NiClI [R3m], free-standing 2D crystal, 1 layer thick by r2SCAN+rVV10 (remark: doubtful) => E_vac − E_VBM 5.37 eV
YNbO4 [P2/c], (001) surface, 10.5 Å film by r²SCAN => E_vac − E_VBM 7.49 eV
ordered Ga0.5Al0.5N [Pmn2_1], (1 0 0) slab, t_film = 6.3 Å by PBE => E_vac − E_VBM 5.83 eV
PbSi3C4 [P3m1], (11-20) slab, t_film = 8.1 Å by HSEsol => E_vac − E_VBM 4.72 eV
ZrSnS4 [P2/m], free-standing 2D crystal, 1 layer thick by r2SCAN+D3(BJ) => E_vac − E_VBM 6.92 eV
SnGeSeTe [R3m], (11-20) slab, t_film = 8.3 Å by r2SCAN+rVV10 => E_vac − E_VBM 4.78 eV
RbKCl2 [P4/mmm], (110) surface, 6.3 Å film by HSEsol => E_vac − E_VBM 7.01 eV
rock-salt sodium fluoride [Fm-3m], (0 0 1) slab, t_film = 13.9 Å by SCAN => E_vac − E_VBM 7.23 eV
cadmium dibromide, free-standing 2D crystal by HSE06@PBE => E_vac − E_VBM 8.03 eV
Re3Se4Cl [P-1], sheet, 2 layers by HSE06@PBE => E_vac − E_VBM 6.67 eV
ordered Sn0.25Ge0.75 [P-3m1], (10-10) slab, film thickness: 7.2 Å, termination: H by r²SCAN => E_vac − E_VBM 4.54 eV
Nb2Se3 [P21/m], (010) surface, 5.2 Å film by PBEsol => E_vac − E_VBM 4.77 eV
ordered PbS0.6Te0.4 [R-3m], (11-20) slab, t_film = 8.6 Å by PBE => E_vac − E_VBM 4.58 eV
ordered Hf0.5Zr0.5O2 [Pmmn], (1 0 0) slab, t_film = 3.6 Å by PBE0@PBE => E_vac − E_VBM 7.65 eV
SnGe4S7Se3, sheet by rSCAN (remark: doubtful) => E_vac − E_VBM 6.23 eV
ordered Cd0.2Zn0.8S [R3m], (11-20) slab, t_film = 7.7 Å by LDA => E_vac − E_VBM 6.39 eV
hafnium(IV) oxide [P-3m1], free-standing 2D crystal, 3L by PBE+D3(BJ) => E_vac − E_VBM 7.84 eV
wolframite indium orthotantalate [P2/c], (0 0 1) slab, t_film = 10.3 Å by r²SCAN => E_vac − E_VBM 7.02 eV
anatase titanium(IV) oxide, (1 1 0) slab, t_film = 12.0 Å by PBE => E_vac − E_VBM 6.74 eV [experiment: TiO2 (anatase, I41/amd): ionisation energy 7.3 eV (valence band maximum relative to vacuum)]
InBP2, (11-20)-oriented film, thickness t ≈ 7 Å (ordered-cell indices), Sb substitution at the outermost P sites by PBEsol => E_vac − E_VBM 4.76 eV
Zn2PBr [P3m1], free-standing 2D crystal, 2L by PBE+D3(BJ) (remark: doubtful) => E_vac − E_VBM 3.99 eV
chromium(III) oxide chloride [Pmmn], free-standing 2D crystal, 2L by rev-vdW-DF2 => E_vac − E_VBM 5.79 eV
BiTeI [P3m1], sheet, 1 layer by HSEsol (remark: doubtful) => E_vac − E_VBM 6.08 eV
ZnTiO2Cl2 [Pmm2], sheet, 2 layers by LDA+U (remark: doubtful) => E_vac − E_VBM 6.50 eV
thortveitite-type cadmium pyrovanadate, (1 1 0) slab, t_film = 16.6 Å by r²SCAN => E_vac − E_VBM 7.45 eV
GeSiO4 [Pmn21], (100) surface, 7.0 Å film by HSE06@PBE => E_vac − E_VBM 8.34 eV
CdZn4S3Te2 [R3m], (11-20) slab, t_film = 8.3 Å by PBE => E_vac − E_VBM 5.53 eV
Mo3SeS5, free-standing 2D crystal by PBE (remark: doubtful) => E_vac − E_VBM 5.95 eV
Cd2ZnSe3 [I-4m2], (1 0 0) slab, t_film = 4.3 Å by TPSS => E_vac − E_VBM 5.73 eV
caesium iodide, (110)-oriented film, ca. 11 Å thick by PBE => E_vac − E_VBM 5.16 eV
ordered Sn0.5Si0.5O2 [Cmmm], (0 1 0) slab, t_film = 9.8 Å by PBEsol => E_vac − E_VBM 7.05 eV
bismuthinite (bismuth sulphide) [Pnma], free-standing 2D crystal, 2L by PBE+D3(BJ) => E_vac − E_VBM 5.52 eV